Computed values

| formula | space group | theory | remark | result |
|---|---|---|---|---|
| Sn2Ta2O7 | C2/m, monoclinic | HLE17 | - | harmonic mean of the directional hole effective masses 0.974 m_e |
| Co2IrPd | P2_1/m, monoclinic | HSE06 | - | net magnetic moment μ 1.26 μB/atom |
| alpha-Zn2V2O7 | C2/c | HSE06 | - | calculated minimum vertical band gap 4.149 eV; harmonic mean of the directional hole effective masses 2.028 m_e |
| NaTaF6 | R-3m | PET-MAD-S 1.6 (machine-learned potential) | - | mean atomic volume 15.8 Å^3/atom |
| Au3Ag4Zn2In3 | P3m1, trigonal | r2SCAN | - | mean atomic volume 18.6 Å^3/atom |
| MgHf2C | R3m, rhombohedral | rev-vdW-DF2 | - | average DOS within approximately ±0.2 eV of the Fermi level 0.625 states/eV per atom; Fermi-surface average of vF 3.326 10⁵ m/s |
| Fe3Ir | Immm, orthorhombic | vdW-DF-C09 | doubtful: it includes the strain energy of another functional's geometry | heat of formation 0.00 eV/atom |
| Li2PbI4 | Imma | PBEsol | - | B0 21 GPa |
| Fe3GaAl2 | P4/mmm, tetragonal | MACE-MPA-0 (machine-learned potential) | - | softest optical mode frequency at q = 0 (negative if unstable) 142.4 cm^-1 |
| Rh3AgCu4 | Cm | r2SCAN | - | mean atomic volume 13.2 Å^3/atom |
| GaSbSe | Cm, monoclinic | TM | - | electron effective mass m* 0.58 m_e |
| SrAl2SnO6 | P-3m1, trigonal | LDA | doubtful: it includes the strain energy of another functional's geometry | heat of formation -2.71 eV/atom |
| rock-salt ScBi | Fm-3m | LDA | - | heat of formation -0.78 eV/atom |
| Fe3Pt2Pd3 | P-4m2, tetragonal | PBEsol | - | average DOS within approximately ±0.2 eV of the Fermi level 0.922 states/eV per atom; spin polarisation near the Fermi level -48.19 %; largest atomic spin magnetic moment 3.013 μ_B |
| AlYMg2 | Fm-3m, cubic | PBEsol | - | mean atomic volume 21.5 Å^3/atom |
| Y4SbTe3 | Cmmm, orthorhombic | PBEsol | - | average DOS within approximately ±0.2 eV of the Fermi level 0.467 states/eV per atom |